{"formula": "Ni2PtAg3Bi6", "sg": "R-3", "xc": "DFT-PBEsol", "density of states within about 0.4 eV of the Fermi energy [states/eV per atom]": 0.405}
{"formula": "VRh2Sn", "sg": "I4/mmm", "xc": "rSCAN", "density of states within about 0.4 eV of the Fermi energy [states/eV per atom]": 0.686, "near-EF spin polarization [%]": 57.14, "maximum site-projected spin moment [Bohr magnetons]": 1.703}
{"formula": "InSnSb", "sg": "P3m1", "xc": "AM05", "density of states within about 0.4 eV of the Fermi energy [states/eV per atom]": 0.381}
{"formula": "Nb3CN2", "sg": "Ima2", "xc": "SCAN", "density of states within about 0.4 eV of the Fermi energy [states/eV per atom]": 0.258}
{"formula": "MgCd2Ge3As6", "sg": "C2", "xc": "MS1", "density of states within about 0.4 eV of the Fermi energy [states/eV per atom]": 0.164}
{"formula": "Ca2MgPd2", "sg": "C2/m", "xc": "DFT-PBEsol", "density of states within about 0.4 eV of the Fermi energy [states/eV per atom]": 0.419}
{"formula": "ZrNbSe4", "sg": "P2/m", "xc": "rVV10", "density of states within about 0.4 eV of the Fermi energy [states/eV per atom]": 0.495}
{"formula": "Fe3GaSi2", "sg": "P6/mmm", "case": "-0.8% isotropic strain within the (0001) plane", "xc": "DFT-HSE06", "density of states within about 0.4 eV of the Fermi energy [states/eV per atom]": 0.268, "maximum zone-centre vibrational frequency of the computational cell [cm-1]": 436.9, "maximum site-projected spin moment [Bohr magnetons]": 2.589, "strain energy per atom [meV per atom]": 1.854, "direction-averaged in-plane stress σip (positive for tension) [GPa]": -2.768}